| Formula | Case | Method | Remark | Result |
|---|---|---|---|---|
| gaseous HNO3 | name: nitric acid | G0W0@ωB97X-D3(BJ)//ωB97X-D3(BJ) | not checked against measurements | binding energy of occupied level 8, counted from the highest, with levels of like energy grouped 20.2 eV; binding energy of occupied level 9, counted from the highest, with levels of like energy grouped 23.4 eV; binding energy of occupied level 10, counted from the highest, with levels of like energy grouped 34.1 eV; binding energy of occupied level 11, counted from the highest, with levels of like energy grouped 40.0 eV |
| gaseous AlCl2(Me-amd) | name: dichloro(N,N'-dimethylacetamidinato)aluminium | G0W0@ωB97X-D3(BJ)//ωB97X-D3(BJ) | not checked against measurements | binding energy of occupied level 8, counted from the highest, with levels of like energy grouped 12.6 eV; binding energy of occupied level 9, counted from the highest, with levels of like energy grouped 13.0 eV; binding energy of occupied level 10, counted from the highest, with levels of like energy grouped 14.1 eV; binding energy of occupied level 11, counted from the highest, with levels of like energy grouped 14.5 eV; binding energy of occupied level 12, counted from the highest, with levels of like energy grouped 14.9 eV; binding energy of occupied level 13, counted from the highest, with levels of like energy grouped 15.2 eV |
| gaseous BCl(OH)2 | name: chlorodihydroxyborane | G0W0@ωB97X-D3(BJ)//ωB97X-D3(BJ) | not checked against measurements | binding energy of occupied level 8, counted from the highest, with levels of like energy grouped 20.7 eV; binding energy of occupied level 9, counted from the highest, with levels of like energy grouped 25.8 eV; binding energy of occupied level 10, counted from the highest, with levels of like energy grouped 32.5 eV; binding energy of occupied level 11, counted from the highest, with levels of like energy grouped 33.2 eV |